Compound; Symmetry; Method; Remark; Result
PtInGa; F-43m; PBEsol; doubtful: it includes the strain energy of another functional's geometry; formation energy -0.48 eV per atom
LaLuO3; P3m1; r²SCAN; -; cell volume per atom 14.6 Å³/atom